First-principles data

r2SCAN meta-GGA predicts that Ca3In2Ga2 (C2/m) has an ω_p of 3.32 eV, an rms Fermi velocity ⟨v_F²⟩^(1/2) of 5.79 ×10⁵ m/s, a product of electrical resistivity ρ and carrier mean free path λ of 27.2 ×10⁻¹⁶ Ω m², a lowest Drude plasma frequency of 1.72 eV, a maximum plasma frequency of 4.93 eV and a figure of merit ρλ along the optimal transport axis of 13.4 ×10⁻¹⁶ Ω m².
r2SCAN meta-GGA gives Mg2In (Pmmn) an ω_p of 6.72 eV, an rms Fermi velocity ⟨v_F²⟩^(1/2) of 11.2 ×10⁵ m/s, a product of electrical resistivity ρ and carrier mean free path λ of 13.1 ×10⁻¹⁶ Ω m², a lowest Drude plasma frequency of 5.66 eV, a maximum plasma frequency of 7.42 eV and a figure of merit ρλ along the optimal transport axis of 11.4 ×10⁻¹⁶ Ω m².
r2SCAN+rVV10 predicts that La8Bi3As3 (C2) has an ω_p of 1.52 eV, an rms Fermi velocity ⟨v_F²⟩^(1/2) of 1.87 ×10⁵ m/s, a product of electrical resistivity ρ and carrier mean free path λ of 43.1 ×10⁻¹⁶ Ω m², a lowest Drude plasma frequency of 1.33 eV, a maximum plasma frequency of 1.81 eV and a figure of merit ρλ along the optimal transport axis of 31.5 ×10⁻¹⁶ Ω m².
r2SCAN+rVV10 gives V2CTe2 (P-3m1) an ω_p of 2.28 eV, an rms Fermi velocity ⟨v_F²⟩^(1/2) of 3.33 ×10⁵ m/s, a product of electrical resistivity ρ and carrier mean free path λ of 34.0 ×10⁻¹⁶ Ω m², a lowest Drude plasma frequency of 0.81 eV, a maximum plasma frequency of 2.74 eV and a figure of merit ρλ along the optimal transport axis of 23.9 ×10⁻¹⁶ Ω m².